DFT results

zinc hafnium tin oxide Zn$_{4}$HfSnO$_{8}$ (#10), neutral native O interstitial (O$_{i}$), 28-atom host supercell
functional: HSE06 hybrid DFT
calculated widest band gap in the vicinity of the Fermi level: 3.287 eV
calculated energy separation between the highest filled and lowest empty states: 3.287 eV

MnFe$_{2}$Pt$_{8}$ intermetallic (#12), (001) slab, 11.8 Å slab
functional: r2SCAN+rVV10
vacuum work function: 4.95 eV

MoNbSe$_{3}$Te (#31), free-standing 2D crystal, number of layers: 1
functional: r2SCAN+rVV10
electronic density of states near the Fermi level (within about 0.2 eV): 0.761 states/eV per atom

GaIn$_{7}$P$_{7}$As (#6), neutral In vacancy defect (VIn) (site 5 of 7), 32-atom host supercell
functional: MS-PBEl
remark: doubtful: the moment doesn't fit the electron count, so bands are partly filled on this k-mesh
M$_{tot}$ per cell: 1.399 μB
largest local spin magnetic moment μ$_{spin}$: 0.224 μB

Rb$_{2}$TeO$_{2}$F$_{4}$, (110)-oriented film, ~10 Å thick ({10-10} of the parent hexagonal lattice), outermost Rb replaced by K
functional: HSE06 hybrid DFT
ionization potential: 7.52 eV

HgCu$_{2}$GeSSe$_{3}$(010) surface (#8), 12.1 Å slab
functional: DFT-LDA
calculated direct band gap: 0.303 eV

SrAg$_{2}$In$_{5}$ intermetallic, (010)-oriented film, thickness: approx. 12 Å, indexing: ordered cell, substitution: Tl for outermost In
functional: HSE06 hybrid DFT
remark: doubtful
electronic density of states near the Fermi level (within about 0.2 eV): 0.384 states/eV per atom

TaVFe$_{4}$ intermetallic (#216), Ru on the Fe site (Ru$_{Fe}$), 1 out of 16
functional: r2SCAN meta-GGA
electronic density of states near the Fermi level (within about 0.4 eV): 0.764 states/eV per atom
spin polarisation in the vicinity of the Fermi level: 36.45 %
M$_{tot}$ per cell: 37.5 μB
largest local spin magnetic moment μ$_{spin}$: 2.461 μB

Ti$_{3}$Au$_{4}$ intermetallic (#139)
functional: GGA-PBEsol
magnetic moment: 0.04 μ_B/atom

cesium platinum fluoride CsPtF$_{6}$, (11$\bar{2}$0)-oriented film, thickness: approx. 8 Å, indexing: ordered cell, substitution: Br for outermost F
functional: GGA-PBEsol
average nearest-neighbor distance: 2.177 Å
height difference Δz between the highest and lowest atoms: 8.313 Å
nearest-neighbour separation between a substitutional atom and the host film: 2.382 Å

La$_{6}$AuGa intermetallic (#12), In on the Ga site (InGa), 1 out of 4
functional: HISS
remark: doubtful: the cells may differ in a second way, such as a distortion that only some of them made, so their differences needn't come from the stated change
electronic density of states near the Fermi level (within about 0.4 eV): 1.015 states/eV per atom

CeCu2Si2, (100)-oriented film, around 8 Å in thickness
functional: r2SCAN meta-GGA
vacuum work function: 3.90 eV

breyite (calcium metasilicate), Cu on the Ca site (CuCa) (site 3 of 3), 1 out of 6
functional: GGA-PBEsol
ΔE$_{sub}$: 6.82 eV

palladium selenide Pd$_{5}$Se (#12), (100) slab, 11.5 Å slab
functional: PBEsol+DMFT
largest screened d-shell local moment in the paramagnetic phase: 0.079 μB
max. instantaneous d moment: 0.763 μB
effective mass enhancement: 1.129

Bi$_{2}$Sc$_{5}$Sb$_{2}$Te (#12)
functional: GAM
remark: doubtful: it includes the strain energy of another functional's geometry
excess enthalpy over a mechanical mixture of I4/m Sc$_{5}$Bi$_{4}$Te and I4/m Sc$_{5}$Sb$_{4}$Te: 2.279 meV per atom

Ba$_{2}$SbAs$_{3}$P$_{2}$ (#1)
functional: HSE06 hybrid DFT
formation enthalpy: -0.70 eV per atom